Task: estimate the r²SCAN result for CaN₄ (space group P4/mbm).
Answer: spin polarization of the current (negative for minority spin) 0.00 %, minimum plasma frequency over all directions 2.35 eV, intraband plasma frequency maximised over crystal directions 3.26 eV, bulk resistivity times mean free path, ρ0λ 18.9 10⁻¹⁶ Ω m², ρ0λ along the optimal transport axis 16.0 10⁻¹⁶ Ω m² and ρλ figure of merit along the least favorable axis 29.8 10⁻¹⁶ Ω m²